DFT results

Compound & Symmetry & Case & Functional & Result \\
\hline
ilmenite-type CuVO$_{3}$ & R$\bar{3}$, No. 148 & start: r²SCAN, carriers: electrons & G0W0 from r2SCAN, with spin-orbit coupling where it matters, averaged at 300 K, over all directions & average electron effective mass (G0W0) 3.28 m₀ \\
Ni4Cu3Si & I4/mmm & - & DFT-r2SCAN & enthalpy of formation -0.17 eV/atom \\
wurtzite MgTe & - & temperature: 300, mass of: Mg, mass: 39.3 & Boltzmann equation in the hybrid HSE06, with Mg's mass set to 39.3 & proportion of lattice thermal conductivity due to interband phonon tunnelling at 300 K (Boltzmann transport, HSE06, modified mass for one element) 0.21 %; Γ$_{4ph}$/Γ$_{total}$ of heat-carrying modes (300 K, BTE, HSE06, modified mass for one element) 22.7 %; 50% heat accumulation mean free path Λ$_{50}$ at 300 K from the Boltzmann transport equation (HSE06, mass substitution on one element) 111.4 nm; a-axis lattice thermal conductivity at 300 K (BTE, HSE06, atomic mass of one element modified) 12.11 W/m-K; κ$_{L}$ along b at 300 K (BTE, HSE06, one element's mass modified) 12.11 W/m-K; lattice thermal conductivity along the c axis at 300 K (BTE, HSE06) with the atomic mass of one element altered 13.30 W/m-K \\
Hf1 Ir3 Zr2 & Immm, No. 71 & - & Meep, on r2SCAN & polarization extinction ratio (PER) of the wire grid at 365 nm 36.8 dB; wire-grid polarizer transmittance at 365 nm 63 % \\